Simulation summary

* missing O atom with H added, near the boundary of amorphous HfO2 on amorphous In2O3, at a depth of 0.6 Å in amorphous In2O3 from interface 1: HSE06 (remark: one site in one model; one charge is only metastable; the glass itself may hold the carrier; the passivant doesn't stay bonded at the defect; includes a wider rearrangement of the stack; this method missed its lab check) ε(+3/+1) − E_VBM, a-In2O3 2.51 eV